Computed values

Task: estimate the Boltzmann equation in r2SCAN, with Mg's mass set to 79 result for zinc blende magnesium selenide (temperature: 300, mass of: Mg, mass: 79.0).
Answer: relative coherence contribution to the lattice thermal conductivity at 300 K (BTE, r2SCAN, one element's mass changed) 0.84 %, four-phonon contribution to the total scattering rate of heat-carrying phonons at 300 K with one element's mass modified (BTE, r2SCAN) 13.5 %, mean free path above which phonons carry half of the heat at 300 K (Boltzmann transport equation, r²SCAN, altered mass for one element) 60.8 nm, BTE-calculated LTC along the a axis at 300 K using r2SCAN with one element assigned a different mass 16.58 W/mK, phonon thermal conductivity along the b axis at T = 300 K from r²SCAN Boltzmann transport calculations with the mass of one atomic species modified 16.58 W/mK and phonon thermal conductivity in the c direction at 300 K from the BTE with r2SCAN force constants and one element assigned a different mass 16.58 W/mK

Task: estimate the DFT-r2SCAN result for a (111) slab of tetragonal In2Mg2PdRh (P-4m2, tetragonal).
Answer: work function φ 3.86 eV

Task: estimate the r2SCAN+rVV10 result for cubic BaGe2Se2Te3 (Fd-3m, cubic).
Answer: calculated band gap Eg 0.79 eV

Q: What does DFT-r2SCAN give for rhombohedral Al6Cu3Lu2Zn8 (R-3m, rhombohedral)?
A: The r2SCAN resistivity of a square wire of width 8 nm at 300 K is 31.3 μΩ cm.

Task: estimate the DFT-r2SCAN result for the (310) surface of MgZnAl4S8 (F-43m).
Answer: surface energy σ 0.68 J/m^2

Task: estimate the r2SCAN+U result for monoclinic Cs2HgO4Ti (P21/m, monoclinic).
Answer: ρ 5.99 g/cc and energy relative to competing phases 53 meV atom⁻¹

Q: What does r2SCAN+rVV10 give for tetragonal Al2GaInSb4 (I-4, tetragonal) (temperature: 300)?
A: The highest principal lattice thermal conductivity (LTC) at 300 K from an r2SCAN phonon BTE calculation is 19.64 W/mK, the isotope-pure κph at T = 300 K, averaged over directions (BTE, r2SCAN) is 19.00 W/mK, the four-phonon contribution to the total scattering rate of heat-carrying phonons at 300 K (BTE, r2SCAN) is 14.2 %, the phonon mean free path at 50% cumulative lattice thermal conductivity at 300 K (BTE, r2SCAN) is 599.6 nm, the lattice thermal conductivity along the a axis at 300 K from the Boltzmann transport equation with r2SCAN is 19.64 W/mK and the r2SCAN lattice thermal conductivity κL in the b direction at 300 K from the phonon Boltzmann equation is 19.64 W/mK.

Q: What does DFT-r2SCAN give for trigonal Ir2O6Sc (P-31m, trigonal)?
A: The magnetic moment per atom is 0.00 Bohr magnetons per atom.